Simulation summary

Calculations on SnGe [F-43m] (at 4.5 GPa) with GFN1-xTB (tight binding) yield a cell volume per atom of 26.6 A^3/atom.
With PBE, we obtain for B2 MnAu [No. 221] a cell volume per atom of 16.4 A^3/atom.